Task: estimate the transition-state theory on ωB97M-V//PBE0-D3(BJ) result for the gas-phase reaction GeCl4 + H2O → GeCl3(OH) + HCl (remark: not checked against measurements; the barrier from the reactants' complex may be much higher).
Answer: base-10 logarithm of the per-molecule reaction rate in s⁻¹ at 200 °C and p(co-reactant) = 100 Pa -7.2, base-10 logarithm of the per-molecule reaction rate in s⁻¹ at 300 °C and p(co-reactant) = 100 Pa -5.4 and base-10 logarithm of the per-molecule reaction rate in s⁻¹ at 400 °C and p(co-reactant) = 100 Pa -4.1

Q: What does transition-state theory on PBE0-D3(BJ) give for the gas-phase reaction Ge(NMe2)4 + HF → GeF(NMe2)3 + HNMe2 (remark: not checked against measurements; the reactants first form a complex; the barrier from the reactants' complex may be much higher)?
A: The base-10 logarithm of the per-molecule reaction rate in s⁻¹ at 200 °C and p(co-reactant) = 100 Pa is 2.8, the base-10 logarithm of the per-molecule reaction rate in s⁻¹ at 300 °C and p(co-reactant) = 100 Pa is 2.8 and the base-10 logarithm of the per-molecule reaction rate in s⁻¹ at 400 °C and p(co-reactant) = 100 Pa is 2.8.

Q: What does transition-state theory on CCSD(T)//PBE0-D3(BJ) give for the gas-phase reaction In(Me-amd) + H2O → In(OH) + HMe-amd (Me-amd: N,N'-dimethylacetamidinato) (remark: not checked against measurements; the saddle lies below the separated products; the reactants first form a complex; the barrier from the reactants' complex may be much higher)?
A: The base-10 logarithm of the per-molecule reaction rate in s⁻¹ at 200 °C and p(co-reactant) = 100 Pa is 3.8, the base-10 logarithm of the per-molecule reaction rate in s⁻¹ at 300 °C and p(co-reactant) = 100 Pa is 3.5 and the base-10 logarithm of the per-molecule reaction rate in s⁻¹ at 400 °C and p(co-reactant) = 100 Pa is 3.3.

Task: estimate the transition-state theory on PBE0-D3(BJ) result for the gas-phase reaction SiMe(NMe2)3 + NH3 → Si(NH2)(NMe2)3 + CH4 (remark: not checked against measurements; the barrier from the reactants' complex may be much higher).
Answer: base-10 logarithm of the per-molecule reaction rate in s⁻¹ at 200 °C and p(co-reactant) = 100 Pa -22.8, base-10 logarithm of the per-molecule reaction rate in s⁻¹ at 300 °C and p(co-reactant) = 100 Pa -18.4 and base-10 logarithm of the per-molecule reaction rate in s⁻¹ at 400 °C and p(co-reactant) = 100 Pa -15.3

Task: estimate the transition-state theory on ωB97M-V//PBE0-D3(BJ) result for the gas-phase reaction AsEt3 + H2O → AsEt2(OH) + C2H6 (remark: not checked against measurements; the barrier from the reactants' complex may be much higher).
Answer: base-10 logarithm of the per-molecule reaction rate in s⁻¹ at 200 °C and p(co-reactant) = 100 Pa -26.2, base-10 logarithm of the per-molecule reaction rate in s⁻¹ at 300 °C and p(co-reactant) = 100 Pa -21.1 and base-10 logarithm of the per-molecule reaction rate in s⁻¹ at 400 °C and p(co-reactant) = 100 Pa -17.5

Task: estimate the transition-state theory on PBE0-D3(BJ) result for the gas-phase reaction GeH4 + H2O → GeH3(OH) + H2 (remark: not checked against measurements; the barrier from the reactants' complex may be much higher).
Answer: base-10 logarithm of the per-molecule reaction rate in s⁻¹ at 200 °C and p(co-reactant) = 100 Pa -16.6, base-10 logarithm of the per-molecule reaction rate in s⁻¹ at 300 °C and p(co-reactant) = 100 Pa -13.0 and base-10 logarithm of the per-molecule reaction rate in s⁻¹ at 400 °C and p(co-reactant) = 100 Pa -10.4

Task: estimate the transition-state theory on r2SCAN-D4//PBE0-D3(BJ) result for the gas-phase reaction PH2(tBu) + HF → PH2F + isobutane (remark: not checked against measurements; the barrier from the reactants' complex may be much higher).
Answer: base-10 logarithm of the per-molecule reaction rate in s⁻¹ at 200 °C and p(co-reactant) = 100 Pa -23.2, base-10 logarithm of the per-molecule reaction rate in s⁻¹ at 300 °C and p(co-reactant) = 100 Pa -18.6 and base-10 logarithm of the per-molecule reaction rate in s⁻¹ at 400 °C and p(co-reactant) = 100 Pa -15.4

Q: What does transition-state theory on r2SCAN-D4//PBE0-D3(BJ) give for the gas-phase reaction ZnMe2 + H2S → ZnMe(SH) + CH4 (remark: not checked against measurements; the barrier from the reactants' complex may be much higher)?
A: The base-10 logarithm of the per-molecule reaction rate in s⁻¹ at 200 °C and p(co-reactant) = 100 Pa is -3.1, the base-10 logarithm of the per-molecule reaction rate in s⁻¹ at 300 °C and p(co-reactant) = 100 Pa is -1.9 and the base-10 logarithm of the per-molecule reaction rate in s⁻¹ at 400 °C and p(co-reactant) = 100 Pa is -1.0.

Q: What does transition-state theory on r2SCAN-D4//PBE0-D3(BJ) give for the gas-phase reaction Ni(acac)2 + HF → NiF(acac) + Hacac (acac: acetylacetonato) (remark: not checked against measurements; the saddle lies below the separated products; a ground state's spin is unsure; the program warned about an electronic state; the products need a change of spin; the barrier from the reactants' complex may be much higher)?
A: The base-10 logarithm of the per-molecule reaction rate in s⁻¹ at 200 °C and p(co-reactant) = 100 Pa is -1.1, the base-10 logarithm of the per-molecule reaction rate in s⁻¹ at 300 °C and p(co-reactant) = 100 Pa is -0.3 and the base-10 logarithm of the per-molecule reaction rate in s⁻¹ at 400 °C and p(co-reactant) = 100 Pa is 0.2.

Q: What does transition-state theory on CCSD(T)//ωB97M-V give for the gas-phase reaction GaI3 + NH3 → GaI2(NH2) + HI (remark: not checked against measurements; the saddle lies below the separated products; the barrier from the reactants' complex may be much higher)?
A: The base-10 logarithm of the per-molecule reaction rate in s⁻¹ at 200 °C and p(co-reactant) = 100 Pa is -4.5, the base-10 logarithm of the per-molecule reaction rate in s⁻¹ at 300 °C and p(co-reactant) = 100 Pa is -3.1 and the base-10 logarithm of the per-molecule reaction rate in s⁻¹ at 400 °C and p(co-reactant) = 100 Pa is -2.2.

Task: estimate the transition-state theory on PBE0-D3(BJ) result for the gas-phase reaction SiCl4 + H2O → SiCl3(OH) + HCl (remark: not checked against measurements; the barrier from the reactants' complex may be much higher).
Answer: base-10 logarithm of the per-molecule reaction rate in s⁻¹ at 200 °C and p(co-reactant) = 100 Pa -6.1, base-10 logarithm of the per-molecule reaction rate in s⁻¹ at 300 °C and p(co-reactant) = 100 Pa -4.4 and base-10 logarithm of the per-molecule reaction rate in s⁻¹ at 400 °C and p(co-reactant) = 100 Pa -3.3

Q: What does transition-state theory on r2SCAN-D4//PBE0-D3(BJ) give for the gas-phase reaction MoO2Cl2 + HF → MoO2FCl + HCl (remark: not checked against measurements; the barrier from the reactants' complex may be much higher)?
A: The base-10 logarithm of the per-molecule reaction rate in s⁻¹ at 200 °C and p(co-reactant) = 100 Pa is -0.6, the base-10 logarithm of the per-molecule reaction rate in s⁻¹ at 300 °C and p(co-reactant) = 100 Pa is 0.0 and the base-10 logarithm of the per-molecule reaction rate in s⁻¹ at 400 °C and p(co-reactant) = 100 Pa is 0.4.

Q: What does transition-state theory on ωB97M-V//PBE0-D3(BJ) give for the gas-phase reaction WO2Cl2 + H2 → WO2HCl + HCl (remark: not checked against measurements)?
A: The base-10 logarithm of the per-molecule reaction rate in s⁻¹ at 200 °C and p(co-reactant) = 100 Pa is -12.3, the base-10 logarithm of the per-molecule reaction rate in s⁻¹ at 300 °C and p(co-reactant) = 100 Pa is -9.5 and the base-10 logarithm of the per-molecule reaction rate in s⁻¹ at 400 °C and p(co-reactant) = 100 Pa is -7.5.

Q: What does transition-state theory on ωB97M-V//PBE0-D3(BJ) give for the gas-phase reaction SnEt4 + HF → SnEt3F + C2H6 (remark: not checked against measurements; the barrier from the reactants' complex may be much higher)?
A: The base-10 logarithm of the per-molecule reaction rate in s⁻¹ at 200 °C and p(co-reactant) = 100 Pa is -6.1, the base-10 logarithm of the per-molecule reaction rate in s⁻¹ at 300 °C and p(co-reactant) = 100 Pa is -4.5 and the base-10 logarithm of the per-molecule reaction rate in s⁻¹ at 400 °C and p(co-reactant) = 100 Pa is -3.3.

Task: estimate the transition-state theory on r2SCAN-D4//PBE0-D3(BJ) result for the gas-phase reaction PH3 + H2O → PH2(OH) + H2 (remark: not checked against measurements; the barrier from the reactants' complex may be much higher).
Answer: base-10 logarithm of the per-molecule reaction rate in s⁻¹ at 200 °C and p(co-reactant) = 100 Pa -25.2, base-10 logarithm of the per-molecule reaction rate in s⁻¹ at 300 °C and p(co-reactant) = 100 Pa -20.2 and base-10 logarithm of the per-molecule reaction rate in s⁻¹ at 400 °C and p(co-reactant) = 100 Pa -16.7

Task: estimate the transition-state theory on r2SCAN-D4//PBE0-D3(BJ) result for the gas-phase reaction SiMe(OMe)3 + HF → SiMeF(OMe)2 + MeOH (remark: not checked against measurements; the barrier from the reactants' complex may be much higher).
Answer: base-10 logarithm of the per-molecule reaction rate in s⁻¹ at 200 °C and p(co-reactant) = 100 Pa -3.0, base-10 logarithm of the per-molecule reaction rate in s⁻¹ at 300 °C and p(co-reactant) = 100 Pa -2.1 and base-10 logarithm of the per-molecule reaction rate in s⁻¹ at 400 °C and p(co-reactant) = 100 Pa -1.4

Q: What does transition-state theory on CCSD(T)//PBE0-D3(BJ) give for the gas-phase reaction Ge(OEt)4 + H2O → Ge(OH)(OEt)3 + EtOH (remark: not checked against measurements; the barrier from the reactants' complex may be much higher)?
A: The base-10 logarithm of the per-molecule reaction rate in s⁻¹ at 200 °C and p(co-reactant) = 100 Pa is -5.0, the base-10 logarithm of the per-molecule reaction rate in s⁻¹ at 300 °C and p(co-reactant) = 100 Pa is -3.8 and the base-10 logarithm of the per-molecule reaction rate in s⁻¹ at 400 °C and p(co-reactant) = 100 Pa is -2.9.

Task: estimate the transition-state theory on ωB97M(2)//ωB97M-V result for the gas-phase reaction WCl6 + SiH4 → WHCl5 + SiH3Cl (remark: not checked against measurements).
Answer: base-10 logarithm of the per-molecule reaction rate in s⁻¹ at 200 °C and p(co-reactant) = 100 Pa -5.7, base-10 logarithm of the per-molecule reaction rate in s⁻¹ at 300 °C and p(co-reactant) = 100 Pa -4.0 and base-10 logarithm of the per-molecule reaction rate in s⁻¹ at 400 °C and p(co-reactant) = 100 Pa -2.8

Q: What does transition-state theory on CCSD(T)//PBE0-D3(BJ) give for the gas-phase reaction SiMe3(OEt) + NH3 → SiMe3(NH2) + EtOH (remark: not checked against measurements; the barrier from the reactants' complex may be much higher)?
A: The base-10 logarithm of the per-molecule reaction rate in s⁻¹ at 200 °C and p(co-reactant) = 100 Pa is -14.7, the base-10 logarithm of the per-molecule reaction rate in s⁻¹ at 300 °C and p(co-reactant) = 100 Pa is -11.7 and the base-10 logarithm of the per-molecule reaction rate in s⁻¹ at 400 °C and p(co-reactant) = 100 Pa is -9.7.

Task: estimate the transition-state theory on r2SCAN-D4//PBE0-D3(BJ) result for the gas-phase reaction Sc(OEt)3 + NH3 → Sc(NH2)(OEt)2 + EtOH (remark: not checked against measurements; the saddle lies below the separated products; the reactants first form a complex; the barrier from the reactants' complex may be much higher).
Answer: base-10 logarithm of the per-molecule reaction rate in s⁻¹ at 200 °C and p(co-reactant) = 100 Pa -1.5, base-10 logarithm of the per-molecule reaction rate in s⁻¹ at 300 °C and p(co-reactant) = 100 Pa 0.0 and base-10 logarithm of the per-molecule reaction rate in s⁻¹ at 400 °C and p(co-reactant) = 100 Pa 1.1

Task: estimate the transition-state theory on CCSD(T)//PBE0-D3(BJ) result for the gas-phase reaction AlH3(NMe3) + H2O → AlH2(OH)(NMe3) + H2 (remark: not checked against measurements; the barrier from the reactants' complex may be much higher).
Answer: base-10 logarithm of the per-molecule reaction rate in s⁻¹ at 200 °C and p(co-reactant) = 100 Pa -1.3, base-10 logarithm of the per-molecule reaction rate in s⁻¹ at 300 °C and p(co-reactant) = 100 Pa -0.5 and base-10 logarithm of the per-molecule reaction rate in s⁻¹ at 400 °C and p(co-reactant) = 100 Pa 0.0

Q: What does transition-state theory on PBE0-D3(BJ) give for the gas-phase reaction SiMe(NMe2)3 + NH3 → SiMe(NH2)(NMe2)2 + HNMe2 (remark: not checked against measurements; the barrier from the reactants' complex may be much higher)?
A: The base-10 logarithm of the per-molecule reaction rate in s⁻¹ at 200 °C and p(co-reactant) = 100 Pa is -14.5, the base-10 logarithm of the per-molecule reaction rate in s⁻¹ at 300 °C and p(co-reactant) = 100 Pa is -11.6 and the base-10 logarithm of the per-molecule reaction rate in s⁻¹ at 400 °C and p(co-reactant) = 100 Pa is -9.6.

Q: What does transition-state theory on ωB97M-V//PBE0-D3(BJ) give for the gas-phase reaction Sc(OEt)3 + H2O → Sc(OH)(OEt)2 + EtOH (remark: not checked against measurements; the saddle lies below the separated products; the reactants first form a complex; the barrier from the reactants' complex may be much higher)?
A: The base-10 logarithm of the per-molecule reaction rate in s⁻¹ at 400 °C and p(co-reactant) = 100 Pa is 6.4.

Q: What does transition-state theory on CCSD(T)//PBE0-D3(BJ) give for the gas-phase reaction Sc(OMe)3 + NH3 → Sc(NH2)(OMe)2 + MeOH (remark: not checked against measurements; the saddle lies below the separated products; the reactants first form a complex; the barrier from the reactants' complex may be much higher)?
A: The base-10 logarithm of the per-molecule reaction rate in s⁻¹ at 200 °C and p(co-reactant) = 100 Pa is -0.5, the base-10 logarithm of the per-molecule reaction rate in s⁻¹ at 300 °C and p(co-reactant) = 100 Pa is 1.0 and the base-10 logarithm of the per-molecule reaction rate in s⁻¹ at 400 °C and p(co-reactant) = 100 Pa is 2.0.

Task: estimate the transition-state theory on ωB97M(2)//PBE0-D3(BJ) result for the gas-phase reaction RuCp(allyl)(CO) + NH3 → Ru(allyl)(NH2)(CO) + CpH (remark: not checked against measurements; the saddle lies below the separated products; the barrier from the reactants' complex may be much higher).
Answer: base-10 logarithm of the per-molecule reaction rate in s⁻¹ at 200 °C and p(co-reactant) = 100 Pa -19.4, base-10 logarithm of the per-molecule reaction rate in s⁻¹ at 300 °C and p(co-reactant) = 100 Pa -15.6 and base-10 logarithm of the per-molecule reaction rate in s⁻¹ at 400 °C and p(co-reactant) = 100 Pa -12.9

Task: estimate the transition-state theory on ωB97M(2)//PBE0-D3(BJ) result for the gas-phase reaction SiH2(NEt2)2 + HF → SiHF(NEt2)2 + H2 (remark: not checked against measurements; the barrier from the reactants' complex may be much higher).
Answer: base-10 logarithm of the per-molecule reaction rate in s⁻¹ at 200 °C and p(co-reactant) = 100 Pa -9.5, base-10 logarithm of the per-molecule reaction rate in s⁻¹ at 300 °C and p(co-reactant) = 100 Pa -7.5 and base-10 logarithm of the per-molecule reaction rate in s⁻¹ at 400 °C and p(co-reactant) = 100 Pa -6.1

Task: estimate the transition-state theory on r2SCAN-D4//PBE0-D3(BJ) result for the gas-phase reaction GeEt4 + H2S → GeEt3(SH) + C2H6 (remark: not checked against measurements; the barrier from the reactants' complex may be much higher).
Answer: base-10 logarithm of the per-molecule reaction rate in s⁻¹ at 200 °C and p(co-reactant) = 100 Pa -16.8, base-10 logarithm of the per-molecule reaction rate in s⁻¹ at 300 °C and p(co-reactant) = 100 Pa -13.3 and base-10 logarithm of the per-molecule reaction rate in s⁻¹ at 400 °C and p(co-reactant) = 100 Pa -10.9

Task: estimate the transition-state theory on PBE0-D3(BJ) result for the gas-phase reaction SeF2 + NH3 → SeF(NH2) + HF (remark: not checked against measurements; the barrier from the reactants' complex may be much higher).
Answer: base-10 logarithm of the per-molecule reaction rate in s⁻¹ at 200 °C and p(co-reactant) = 100 Pa -6.7, base-10 logarithm of the per-molecule reaction rate in s⁻¹ at 300 °C and p(co-reactant) = 100 Pa -5.1 and base-10 logarithm of the per-molecule reaction rate in s⁻¹ at 400 °C and p(co-reactant) = 100 Pa -4.0

Q: What does transition-state theory on ωB97M-V//PBE0-D3(BJ) give for the gas-phase reaction Si(nPr)(OMe)3 + HF → SiF(OMe)3 + C3H8 (remark: not checked against measurements; the barrier from the reactants' complex may be much higher)?
A: The base-10 logarithm of the per-molecule reaction rate in s⁻¹ at 200 °C and p(co-reactant) = 100 Pa is -12.6, the base-10 logarithm of the per-molecule reaction rate in s⁻¹ at 300 °C and p(co-reactant) = 100 Pa is -10.0 and the base-10 logarithm of the per-molecule reaction rate in s⁻¹ at 400 °C and p(co-reactant) = 100 Pa is -8.2.

Q: What does transition-state theory on ωB97M(2)//PBE0-D3(BJ) give for the gas-phase reaction Nb(OEt)5 + H2O → Nb(OH)(OEt)4 + EtOH (remark: not checked against measurements; the saddle lies below the separated products; the reactants first form a complex; the barrier from the reactants' complex may be much higher)?
A: The base-10 logarithm of the per-molecule reaction rate in s⁻¹ at 200 °C and p(co-reactant) = 100 Pa is 3.1, the base-10 logarithm of the per-molecule reaction rate in s⁻¹ at 300 °C and p(co-reactant) = 100 Pa is 2.9 and the base-10 logarithm of the per-molecule reaction rate in s⁻¹ at 400 °C and p(co-reactant) = 100 Pa is 2.7.

Q: What does transition-state theory on ωB97M(2)//PBE0-D3(BJ) give for the gas-phase reaction CrO2Cl2 + NH3 → CrO2Cl(NH2) + HCl (remark: not checked against measurements; the barrier from the reactants' complex may be much higher)?
A: The base-10 logarithm of the per-molecule reaction rate in s⁻¹ at 200 °C and p(co-reactant) = 100 Pa is -6.0, the base-10 logarithm of the per-molecule reaction rate in s⁻¹ at 300 °C and p(co-reactant) = 100 Pa is -4.5 and the base-10 logarithm of the per-molecule reaction rate in s⁻¹ at 400 °C and p(co-reactant) = 100 Pa is -3.4.

Task: estimate the transition-state theory on r2SCAN-D4//PBE0-D3(BJ) result for the gas-phase reaction SiMe2(NMe2)2 + HF → SiMeF(NMe2)2 + CH4 (remark: not checked against measurements; the barrier from the reactants' complex may be much higher).
Answer: base-10 logarithm of the per-molecule reaction rate in s⁻¹ at 200 °C and p(co-reactant) = 100 Pa -10.8, base-10 logarithm of the per-molecule reaction rate in s⁻¹ at 300 °C and p(co-reactant) = 100 Pa -8.5 and base-10 logarithm of the per-molecule reaction rate in s⁻¹ at 400 °C and p(co-reactant) = 100 Pa -6.9